DFT results

Calculations on N_{i} (q = 0) in tetragonal TiCuAl4 (space group I-4m2, tetragonal) (24-atom supercell) with PBE yield a largest atomic shift in the host crystal of 0.254 angstrom.

Measurements on Se (P3121) find a band gap of 1.8 eV (298 K). Calculations on trigonal Se (space group P3_121, trigonal) with PBE+D3(BJ) yield a calculated largest gap near E_F of 0.451 eV and a calculated gap between the highest occupied and lowest unoccupied levels of 0.451 eV.

With PBE, we obtain for V_{Si} (q = 0) (site 3 of 5) in orthorhombic ordered CoNiSi3.5Ge0.5 (space group Fmm2, orthorhombic) (24-atom supercell) a mean outward NN displacement Δr around the defect of -0.009 angstrom and a largest atomic shift in the host crystal of 0.085 angstrom.

With PBEsol, we obtain for cubic Na2Cd3S4 (space group P-43m, cubic) a unit-cell edge length a of 6.058 angstrom.

Calculations on the (10-10) facet of 2H-AlN (10.8 Å slab) with MACE-MPA-0 (machine-learned potential) yield a surface energy γ of 2.0 J/m^2.

With PBE+D4, we obtain for the (1 1 0) facet of alpha-CsCl (5.6 Å slab) (remark: doubtful: it includes the strain energy of another functional's geometry) a surface energy γ of 0.2 J/m^2.

With rVV10, we obtain for a sheet of GeBi2S2Te2 (space group R3m) (1 layer) (remark: doubtful) an electron affinity (EA) of 5.0 eV.

With PBE, we obtain for the (11-20) surface of MgZrN2 (space group R-3m) (6.4 Å film) a mean nearest-neighbor separation of 2.072 angstrom, a height difference between the highest and lowest nuclei in the film of 4.656 angstrom and a minimum nearest-neighbour distance of 2.058 angstrom.

Calculations on the (0 1 0) facet of monoclinic ordered Ga0.25Al0.75P0.25As0.75 (space group Cm, monoclinic) (10.0 Å slab) with HSE06@PBE yield a calculated band gap of 1.5 eV.

With PBEsol, we obtain for an atomically thin sheet of ordered GaTe0.5Se0.5 (remark: doubtful) an electron affinity (EA) of 3.7 eV.

With HSE06@PBE, we obtain for a sheet of Bi2SSe2 (space group R-3m) (2 layers) an electron affinity (EA) of 4.9 eV.

Calculations on P_{O} (next to 3 Cu and 1 Zn) in trigonal CuZnO2 (space group P3m1, trigonal) (1 in every 18 substituted) with PBEsol yield a unit-cell edge length a of 3.201 angstrom, a lattice parameter c of 5.323 angstrom, an average bond length at the dopant site (4 nearest neighbors) of 2.206 angstrom and a lattice volume change on a per-atom basis of 2.509 %.

With MS2, we obtain for the (101) surface of CsK (space group P4/mmm) (11.7 Å film) a WF of 2.2 eV.

With HSE06@PBE, we obtain for monoclinic SnPtS2Se2 (space group P2/m, monoclinic) a calculated largest gap near E_F of 1.265 eV and a calculated gap between the highest occupied and lowest unoccupied levels of 1.265 eV.

With HSE06@PBE, we obtain for a neutral S vacancy in Al4TeSe2S (space group P3m1) (32-atom cell) a calculated largest gap near E_F of 0.759 eV and a calculated gap between the highest occupied and lowest unoccupied levels of 0.759 eV.

Calculations on tetragonal Ni4AgCuSn2 (space group P4/mmm, tetragonal) with PBE (remark: doubtful) yield a unit-cell edge length a of 4.221 angstrom and a lattice parameter c of 6.357 angstrom.

With LDA, we obtain for tetragonal NbV5Sn2 (space group P-4m2, tetragonal) (remark: doubtful) a near-Fermi-level density of states (DOS, window half-width ≈ 0.4 eV) of 1.196 states/eV per atom.

With vdW-DF2, we obtain for trigonal TaWN2 (space group P3m1, trigonal) a calculated band gap of 0.0 eV.

With PBEsol, we obtain for hexagonal Mg2AsBr (space group P-6m2, hexagonal) a unit-cell edge length a of 4.670 angstrom, a lattice parameter c of 5.430 angstrom, a D_calc of 3.294 g/cm3, a mean nearest-neighbor separation of 2.696 angstrom and an average nearest-neighbor distance around As (CN = 5) of 2.704 angstrom.

With MACE-MPA-0 (machine-learned potential), we obtain for ZrVC2 (space group R-3m) a cell volume per atom of 11 Å³/atom.

With SevenNet-l3i5 (machine-learned potential), we obtain for rhombohedral Ca2NBr (space group R-3m, rhombohedral) a cell volume per atom of 21 Å³/atom.

Calculations on the (1 0 0) facet of monoclinic FeCo2Ni2 (space group C2/m, monoclinic) (14.2 Å slab) with PBEsol yield a WF of 4.7 eV.

Calculations on B_{N} (site 2 of 2) in β-Nb2N (space group P-31m, trigonal) (dopant: B, 11.1%) with LDA yield a near-Fermi-level density of states (DOS, window half-width ≈ 0.4 eV) of 0.386 states/eV per atom.

Calculations on Ga_{Ge} (site 2 of 3) in rhombohedral ordered Ge0.25Si0.75 (space group R3, rhombohedral) (1 in every 6 substituted) with PBEsol (remark: doubtful) yield an average bond length at the dopant site (4 nearest neighbors) of 2.417 angstrom.